Calculated properties

Compound & Symmetry & System & Functional & Result \\
\hline
Ag3Ni & P4/mmm, No. 123 & [110] axis strained uniaxially by -1.5% & EAM (force field) & E_strained − E_unstrained 0.667 meV/atom; σ_uniaxial (tensile > 0) -0.878 GPa \\
BaF2 & P-62m & - & GGA-PBEsol & C33 105.3 GPa; C44 25.91 GPa \\
TiCoMoAl & F-43m & on the lattice of TiWMoAl & LDA (VWN) & calculated band gap 0.00 eV \\
WTi2CrN4 & P-3m1 & on the lattice of WMo2CrN4 & GGA-PBE & near-E_F spin polarization -25.51 %; highest spin moment of any atom 1.714 μ_B \\
CoPtFeMn & P4mm, No. 99 & [001] axis strained uniaxially by -4.5% & CHGNet 0.3.0 (machine-learned potential) & volume per atom 13.1 Å³ per atom \\
SnHfSr2O6 & C2/m, No. 12 & pressure: 4 GPa & MACE-MPA-0 (machine-learned potential) & volume per atom 13.4 Å³ per atom \\
potassium tetrafluoroargentate(II) & I4/mmm, No. 139 & (110)-plane biaxial strain: -1.5% & PET-MAD-S 1.6 (machine-learned potential) & E_strained − E_unstrained 1.348 meV/atom; average in-plane stress (tensile positive) -0.853 GPa \\
AlGa2ScO6 & R3, No. 146 & - & GGA-PBEsol & volume per atom 9.9 Å³ per atom \\
ordered CdS0.375Se0.625 & C2/m, No. 12 & - & PET-MAD-S 1.6 (machine-learned potential) & compression modulus 70 GPa \\
SnCoH3 & Cmcm, No. 63 & - & rev-vdW-DF2 & lattice parameter along the a axis 3.248 Å; unit-cell parameter b 13.53 Å; unit-cell parameter c 4.763 Å; calculated density 5.732 g cm⁻³; average distance from each atom to its closest neighbor 1.475 Å \\
AlSc5GaN7 & Cm & - & PET-OMat-S+D3(BJ) (machine-learned potential) & compression modulus 209 GPa \\
InBN2 & P3m1, No. 156 & pressure: 6 GPa & HSE & calculated lowest direct bandgap 1.866 eV \\